DFT results

Formula, Symmetry, Case, Method, Remark, Result
AlZnRhIr, "F-43m, No. 216", -0.8% biaxial strain parallel to (110), DFT (PBEsol), -, lowest q = 0 optical phonon frequency ν_opt (minus sign if imaginary) 176.0 1/cm
rocksalt lead(II) selenide, -, applied [110]–[001] shear of +4.5%, r2SCAN+rVV10, -, mean distance to the closest neighbouring atom 3.070 angstrom; min. Se–1NN distance 3.070 angstrom; longest Se–neighbour distance in the first coordination sphere 3.071 angstrom
Cd5S2SeTe2, "R3m, No. 160", -, PET-OMat-S (machine-learned potential), -, second-order elastic constant C44 13.17 GPa; ν_VRH 0.342; vL (polycrystal) 3.451 km s⁻¹; vt (polycrystal) 1.692 km s⁻¹; θD^el 180.5 K
SnTlAgCl5F, "P1, No. 1", -, DFT (PBEsol), -, vt (polycrystal) 1.018 km s⁻¹; θD^el 113.3 K
Zr2N2O, I4/mmm, -, r2SCAN0, -, calculated smallest direct gap 4.129 eV
AgTaZr, "P4/nmm, No. 129", -, HSE06 hybrid DFT, doubtful: it includes the strain energy of another functional's geometry, formation energy per atom -0.04 eV atom⁻¹
GaPtCa2N, "P4/mmm, No. 123", -, r2SCAN meta-GGA, -, density 6.195 g/cm³; mean distance to the closest neighbouring atom 2.404 angstrom; lattice parameter a 4.972 angstrom; c-axis lattice parameter 3.891 angstrom; mean Pt-site bond distance (CN = 2) 1.946 angstrom
K2SeI4, "I4/mmm, No. 139", applied [001]–[110] shear of +3.38%, DD-r2SCANH, -, calculated smallest direct gap 3.218 eV
WZ indium(III) phosphide, -, -1.6% axial strain in the [11-20] direction, HSE06 hybrid DFT, -, lowest q = 0 optical phonon frequency ν_opt (minus sign if imaginary) 55.16 1/cm
CoIrNb, "P6_3/mmc, No. 194", +3.6% axial strain in the [11-20] direction, r2SCAN meta-GGA, -, lattice parameter a 4.228 angstrom; c-axis lattice parameter 5.312 angstrom; density 13.57 g/cm³; mean distance to the closest neighbouring atom 2.504 angstrom; min. Co–1NN distance 2.427 angstrom; longest Co–neighbour distance in the first coordination sphere 2.844 angstrom
Al3CuRu2, "Cmmm, No. 65", -, mBEEF, -, density of states N(E) averaged over approximately EF ± 0.2 eV 0.299 states/eV per atom
Pd5LiAs, "P4/mmm, No. 123", -, SCAN, -, volume per atom 15.1 Å³ per atom
Sn2SrBaS6, "Amm2, No. 38", -, r2SCAN meta-GGA, -, formation energy per atom -1.26 eV atom⁻¹
Ta2NbHfC4, "P2/m, No. 10", -, r2SCAN meta-GGA, -, density 12.36 g/cm³; mean distance to the closest neighbouring atom 2.239 angstrom; lattice parameter a 5.518 angstrom; b-axis lattice constant 3.186 angstrom; c-axis lattice parameter 5.519 angstrom; β angle of the conventional unit cell 109.3 degrees
Ba2IrZnO6, Fm-3m, at 12 GPa, MS-B86bl, not the ground state, density of states N(E) averaged over approximately EF ± 0.2 eV 0.205 states/eV per atom; degree of spin polarisation around EF 64.91 %; maximum site-projected spin moment 1.456 Bohr magnetons
Sn6NiCoRe4, "Immm, No. 71", -, revTPSS, doubtful: it includes the strain energy of another functional's geometry, formation energy referenced to the Cmmm phases of Re2CoSn3 and Re2NiSn3 -6.411 meV per atom